Computed values

Co2PdPtCu4 in P4mm, +1.5% biaxial strain in the (001) plane by MACE-MPA-0 (machine-learned potential) -> strain energy per atom 2.560 meV atom⁻¹, avg. in-plane stress (+ = tension) 2.017 GPa
W3Mo in P2/m, +4.5% shear strain between [001] and [010] by PBE -> strain energy per atom 14.12 meV atom⁻¹, shear stress σs 6.153 GPa
lead monoxide (PbO), 2D sheet, -1.5% uniaxial strain in its plane, at right angles to a shortest lattice vector by PBE -> strain energy per atom -0.039 meV atom⁻¹, uniaxial stress (tension positive) 0.014 N/m
Ge3SiO8 in R-3, +2.4% biaxial strain in the (0001) plane, other dimensions held by rigid-ion Morse (force field) -> strain energy per atom 20.28 meV atom⁻¹, avg. in-plane stress (+ = tension) 14.60 GPa